When a C$_{20}$H$_{32}$CdN$_{4}$O$_{6}$S$_{2}$(01$\bar{1}$) slab (P$\bar{1}$, no. 2) (top layer H (out of C$_{2}$O$_{2}$NH$_{2}$), then H, 2 H (out of NH$_{2}$), C$_{2}$H (out of C$_{3}$H$_{3}$), CH$_{2}$ (out of C$_{3}$H$_{3}$), N (out of NH$_{2}$), 3 H, H, H, C$_{2}$O$_{2}$NH (out of C$_{2}$O$_{2}$NH$_{2}$) and C$_{2}$OH$_{2}$) is calculated with r2SCAN+rVV10, the outer atoms move out from slab middle (H) is -0.06 Å.
When a monoclinic barium bismuth oxide(20$\bar{1}$) slab (C2/m, no. 12) (top layer half a plane of Bi, then 2 O) is calculated with r2SCAN, the outer atoms move out from slab middle (Bi) is -0.22 Å.
We ran r2SCAN on the (11-20) surface of delafossite LaCuO2 (R-3m) (ending in LaCuO2 over LaCuO2) and found that its outer atoms move out from slab middle (La) is -0.15 Å, its outer atoms move out from slab middle (Cu) is -0.22 Å and its outer atoms move out from slab middle (O) is -0.19 Å.
When a LaMnIrSi$_{2}$(001) slab (I$\bar{4}$m2, no. 119) (top layer half a plane of La, then Si) is calculated with r2SCAN, the outer atoms move out from slab middle (La) is -0.25 Å.
When a D019 Mg$_{3}$Sn(10$\bar{1}$1) slab (top layer 2 Mg, then MgSn) is calculated with r2SCAN, the outer atoms move out from slab middle (Mg) is -0.07 Å.
When a Zr$_{2}$CoH$_{5}$(211) slab (P4/ncc, no. 130) (top layer H, then H and H) is calculated with r2SCAN, the outer atoms move out from slab middle (H) is -0.30 Å.
We ran r2SCAN on a Gd$_{3}$NbO$_{7}$($\bar{1}$12) slab (P$\bar{1}$, no. 2) (top layer O, then O and O) and found that its outer atoms move out from slab middle (O) is -0.18 Å.
When a K$_{6}$MgO$_{4}$(11$\bar{2}$0) slab (P6$_{3}$mc, no. 186) (top layer K, then KO) is calculated with r2SCAN (remark: The ionisation energy lies outside the usual range, so it may be wrong), the outer atoms move out from slab middle (K) is -0.10 Å.